Computed values

We ran PBEsol+DMFT on the (11-20) surface of Hf2ZrVN4 (R3m) (4.7 Å film) and found that its calculated band gap is 0.0 eV. We ran HSE06 on a (112̄0)-oriented surface of AtCoO₆Ra (P312) (5.2 Å film) and found that its calculated band gap is 2.5 eV. When a (001)-oriented surface of C₅TaTi₄ (I4/m) (8.7 Å film) is calculated with r²SCAN+SOC, the density of states within about 0.2 eV of the Fermi level is 0.195 states/eV per atom. When the Al_{B} defect in BCo₂SiZr (I4mm) (1 in 5) is calculated with r²SCAN, the density of states within about 0.4 eV of the Fermi level is 0.474 states/eV per atom.